crystal & case & theory & remark & density of atomic contacts across the interface between film-side N and electrode-side W [per nm²] & shortest contact distance between film N and electrode W atoms [angstrom] & interatomic distance averaged over N(film)···W(electrode) contacts [angstrom] & density of atomic contacts across the interface between film-side O and electrode-side W [per nm²] & shortest contact distance between film O and electrode W atoms [angstrom] & interatomic distance averaged over O(film)···W(electrode) contacts [angstrom] \\
\hline
short-circuited W(110)/Pca2_1-Hf$_{0.5}$Zr$_{0.5}$O$_{2}$(001)/W(110) heterostructure & 8 cation planes thick, ordered alloy, bcc W strained to fit the film, abrupt single-domain model, polarization counted from cubic fluorite, with 1/2 N added for each outermost cation at its top interface, polarized toward the top interface, at the interface that the polarization points toward & r2SCAN+rVV10 & not checked against measurements & 11.4 & 2.00 & 2.11 & 8.8 & 2.06 & 2.15 \\